| crystal | symmetry | case | functional | remark | result |
|---|---|---|---|---|---|
| InGaZnO<sub>4</sub> | P2/m | nearest-neighbor V<sub>Ga</sub>–Al<sub>Ga</sub> pair, Ga and Zn ordered in rows, charge -2, spin 1/2, about Cs symmetry, nucleus: In with 6 O at 2.16 to 2.24 Å, 3.08 Å from the atom with the most spin | hybrid DFT (HSE06) | the isotropic part lacks core polarization | Fermi contact hyperfine parameter a of ¹¹⁵In -15.1 MHz; ¹¹⁵In anisotropic HF coupling A<sub>aniso</sub> (A∥ = A<sub>iso</sub> + 2A_aniso) -0.67 MHz |
| amorphous SiO<sub>2</sub> with 4.1 OH/nm² | - | reaction O-H* + Ru(tmm)(CO)3 → O-Ru(CO)3(tmm·H)* (Ru(tmm)(CO)3 = tricarbonyl(trimethylenemethane)ruthenium) at a full inhibitor layer of HCOOH (bound by HCOOH + OH* → CHO2* + H2O; 4.1 per nm²), less one molecule per cell,, in-plane cell area 1.45 nm² | r²SCAN+rVV10 | one patch of a glass that a learned potential made; the slab has a lower form | H–C distance of the forming or breaking bond in the activated complex 1.26 Å; Ru–O distance of the forming or breaking bond in the activated complex 3.48 Å; O–H distance of the forming or breaking bond in the activated complex 1.58 Å; Ru–C distance of the forming or breaking bond in the activated complex 2.42 Å |
| adsorbed CH<sub>2</sub>CH<sub>2</sub>CH<sub>2</sub>C on Ru(0001) | - | - | RPBE//rev-vdW-DF2 | the same calculation in rev-vdW-DF2 missed its lab check | formation energy relative to CH<sub>4</sub>(g) and H<sub>2</sub>(g) 3.82 eV |